rhombohedral Cs2Rb2Au7Sn2 (space group R3m) by PBE+D3(BJ) (remark: doubtful: it includes the strain energy of another functional's geometry) -> Cs4Au7Sn2–Rb4Au7Sn2 mixing energy (R-3m endmembers as reference) -8.785 meV per atom